Computed values

When a vanadium substitutional on Si next to interstitial C in 4H-silicon carbide (P6_3mc) (4H polytype, charge +3, on the Si site with 4 C at 1.88 to 1.89 Å, atom: V with 5 C at 1.85 to 2.10 Å and 3 Si at 2.45 to 2.55 Å, part of the defect) is calculated with HSE06 ΔSCF on r2SCAN geometries (remark: such values missed their lab check, which had only other elements), the 2p binding-energy shift of V with respect to vanadium (V) on a Si site, q = +1 is -0.09 eV.